DFT results

| formula | symmetry | system | theory | remark | result |
|---|---|---|---|---|---|
| ZnCd₃Se₃Te | P3m1 | - | DFT-PBEsol | - | hole effective mass (harmonic mean over directions) 0.176 m_e; VRH shear modulus G 16.60 GPa; E_VRH 44.97 GPa; C11 74.96 GPa; C12 42.32 GPa |
| NbTaS₄ | P3̄m1 | +1.2% uniaxial strain along [1-100] | PBE+D3(BJ) | - | average transverse strain -0.210 % |
| WHf₄Si₅ | R3̄m | - | MACE-MPA-0 (machine-learned potential) | - | ΔEf -0.4 eV atom⁻¹ |
| Ni₂PtTiSi₄ | Pm | - | WC | doubtful: the average over energy may be far from the value at the Fermi level itself, and can even change the other way | density of states within about 0.2 eV of the Fermi energy 0.578 states/eV per atom |